Simulation summary

With PBE+U, we obtain for Gd$_{2}$RuGa$_{3}$ intermetallic [P6$_{3}$/mmc] a highest spin magnetic moment among all atomic sites of 6.980 μ_B.
With DFT (r2SCAN), we obtain for MgVPI [P4/mmm] a highest spin magnetic moment among all atomic sites of 2.655 μ_B.
Calculations on H$_{4}$MnO$_{2}$Br$_{2}$ [C2/m] ([010] axis strained uniaxially by +1%) with hybrid DFT (HSE06) (remark: not the ground state) yield a highest spin magnetic moment among all atomic sites of 4.585 μ_B.
With PBE+U, we obtain for the magnesium titanium manganese oxide Mg$_{2}$TiMnO$_{6}$ [P4/mmm] (remark: not the ground state) a highest spin magnetic moment among all atomic sites of 3.035 μ_B.